First-principles data

vdW-DF-C09 gives the neutral C vacancy in C₂CrO₆Tl (R3̄, #148) (30-atom supercell) a total magnetization of the cell of 5 μB and a largest atomic spin magnetic moment of 1.625 μB.
TM gives Si substituting for N (6-fold site) in YZn3N3 (P63/mmc) (16.7% Si) (remark: doubtful) a total magnetization of the cell of 0.115 μB and a largest atomic spin magnetic moment of 0.029 μB.
r2SCAN gives Ni substituting for B in tusionite (B₂MnO₆Sn) (sublattice concentration 1/8) a total magnetization of the cell of 21 μB and a largest atomic spin magnetic moment of 4.437 μB.
mBEEF gives Te substituting for Bi in AuBiKRb (Ama2, #40) (sublattice concentration 1/8) (remark: doubtful) a total magnetization of the cell of 0.499 μB and a largest atomic spin magnetic moment of 0.042 μB.
r2SCAN predicts that the neutral Cl vacancy (1-fold site) in Cl₅Cs₂Tl (I4mm, #107) (32-atom supercell) has a total magnetization of the cell of 1 μB and a largest atomic spin magnetic moment of 0.243 μB.
TASK predicts that a neutral Rb interstitial in Rb3NaRu2O8 (P-3m1) (28-atom cell) has a total magnetization of the cell of 7 μB and a largest atomic spin magnetic moment of 1.116 μB.
r2SCAN+rVV10 gives Pt substituting for Mn in Ca₂MnO₆Sb (P2₁/m, #11) (sublattice concentration 1/4) (remark: not the ground state) a total magnetization of the cell of 13 μB and a largest atomic spin magnetic moment of 3.776 μB.
r2SCAN predicts that Cl substituting for Se (site 2 of 3) in La3MnGaSe7 (P63) (1 in 28) (remark: not the ground state) has a total magnetization of the cell of 19 μB and a largest atomic spin magnetic moment of 4.436 μB.
PBEsol predicts that Bi substituting for S in gadolinium sulfofluoride (P4/nmm, #129) (sublattice concentration 1/8) (remark: doubtful) has a total magnetization of the cell of 56.56 μB and a largest atomic spin magnetic moment of 6.899 μB.
r2SCAN gives N substituting for O (next to 1 Ge and 2 Zr) in GeO₈TiZr₂ (Cmmm, #65) (sublattice concentration 1/32) a total magnetization of the cell of 1 μB and a largest atomic spin magnetic moment of 0.660 μB.
r2SCAN+rVV10 predicts that Ca substituting for Ba in Ba₂LaO₆Ru (R3̄, #148) (sublattice concentration 1/6) (remark: not the ground state) has a total magnetization of the cell of 9 μB and a largest atomic spin magnetic moment of 1.805 μB.
r2SCAN+rVV10 predicts that neutral Ni on the Se site in a sheet of Ni₅Se₂Si (32-atom supercell) (remark: doubtful: the moment doesn't fit the electron count, so bands are partly filled on this k-mesh) has a total magnetization of the cell of 4.73 μB and a largest atomic spin magnetic moment of 1.007 μB.
PBEsol gives the neutral Rh vacancy in H₆LiRb₂Rh (P3̄m1, #164) (60-atom supercell) a total magnetization of the cell of 3 μB and a largest atomic spin magnetic moment of 0.297 μB.
PBEsol gives C substituting for O (4-fold site) in post-perovskite magnesium metagermanate (sublattice concentration 1/30) a total magnetization of the cell of 2 μB.
DD-r2SCANH predicts that Te substituting for Ga in zinc-blende GaN (F-43m) (1 in 16) (remark: doubtful) has a total magnetization of the cell of 0.000 μB and a largest atomic spin magnetic moment of 0.000 μB.
HSEsol gives Nb substituting for Te in a sheet of ZrTeS4 (1 in 6) a total magnetization of the cell of 1 μB and a largest atomic spin magnetic moment of 0.651 μB.
HSE06 predicts that Y substituting for Sr (9-fold site) in CuFeO₃SSr₂ (P4/nmm, #129) (dopant: Y, 25%) has a total magnetization of the cell of 9 μB and a largest atomic spin magnetic moment of 3.873 μB.
TASK predicts that S substituting for O (site 3 of 4) in K6CuSi2O8 (P-1) (12.5% S) has a total magnetization of the cell of 1 μB and a largest atomic spin magnetic moment of 0.529 μB.
AM05 predicts that In substituting for Si in andalusite (Al₂O₅Si) (sublattice concentration 1/4) has a total magnetization of the cell of 1 μB and a largest atomic spin magnetic moment of 0.490 μB.
optB86b-vdW gives the neutral Si vacancy in K₂Mg₂O₇Si₂ (P3̄1m, #162) (39-atom supercell) a total magnetization of the cell of 4 μB and a largest atomic spin magnetic moment of 0.755 μB.
r2SCAN predicts that Ag substituting for Bi in α-BFO (sublattice concentration 1/6) has a total magnetization of the cell of 0.000 μB and a largest atomic spin magnetic moment of 3.880 μB.
r2SCAN predicts that Pb substituting for Sb (9-fold site) in CaCo₆Sb₄ (P6̄m2, #187) (sublattice concentration 1/12) (remark: doubtful) has a total magnetization of the cell of 15.61 μB and a largest atomic spin magnetic moment of 1.038 μB.
r2SCAN+D3(BJ) predicts that the neutral Ga vacancy (site 1 of 5) in AlGa₅N₆ (Pm, #6) (24-atom supercell) has a total magnetization of the cell of 3 μB and a largest atomic spin magnetic moment of 0.638 μB.
r2SCAN+D3(BJ) gives C substituting for N (site 4 of 4) in Mg₂N₄SiSn (P2₁, #4) (sublattice concentration 1/16) a total magnetization of the cell of 1 μB and a largest atomic spin magnetic moment of 0.450 μB.
HSE06+D3(BJ) gives a neutral Ga vacancy (site 2 of 4) in In2Ga2SSe3 (P3m1) (48-atom cell) (remark: doubtful) a total magnetization of the cell of 0.500 μB and a largest atomic spin magnetic moment of 0.043 μB.
mBEEF gives Cd substituting for Si in disilicon dinitride oxide (Cmc2₁, #36) (sublattice concentration 1/16) a total magnetization of the cell of 2 μB and a largest atomic spin magnetic moment of 0.531 μB.
r2SCAN+rVV10 gives Ca₃I₁₆Mn₆S₂ (C2/m, #12) (dopants on nearby sites) a total magnetization of the cell of 28 μB, a largest atomic spin magnetic moment of 4.626 μB and an energy change ΔE on forming the pair from isolated defects of -0.692 eV.
r2SCAN gives Ti substituting for In in AsHgInSe (R3m, #160) (sublattice concentration 1/7) a total magnetization of the cell of 0.926 μB and a largest atomic spin magnetic moment of 0.754 μB.
LDA gives a neutral N interstitial in B₂CaH₁₆N₄ (C2/m, #12) (69-atom supercell) a total magnetization of the cell of 1 μB and a largest atomic spin magnetic moment of 0.226 μB.
r2SCAN+D3(BJ)-ATM predicts that Zn substituting for Zr in La2Zr2O7 (Fd-3m) (1 in 8) has a total magnetization of the cell of 2 μB and a largest atomic spin magnetic moment of 0.271 μB.
r2SCAN predicts that the neutral F vacancy (site 1 of 3) in F₃KOTe (P2₁, #4) (24-atom supercell) has a total magnetization of the cell of 1 μB and a largest atomic spin magnetic moment of 0.129 μB.
r2SCAN predicts that Se substituting for Si in dimagnesium silicide (Fm3̄m, #225) (sublattice concentration 1/16) (remark: doubtful) has a total magnetization of the cell of 0.499 μB and a largest atomic spin magnetic moment of 0.010 μB.